The (0 0 1) surface plane of orthorhombic thallium(III) fluoride (TlF3) (Immm, orthorhombic) was studied in r2SCAN (remark: perhaps lowered by a distortion), where its surface energy equals 0.31 J/m2.